We ran r²SCAN on Y5Sc4Pd4 (I4/m) and found that its elastic constant C11 is 85.8 GPa, its elastic constant C12 is 51.1 GPa, its elastic constant C13 is 59.5 GPa, its elastic constant C33 is 91.7 GPa, its elastic constant C44 is 29.3 GPa and its elastic constant C66 is 13.9 GPa.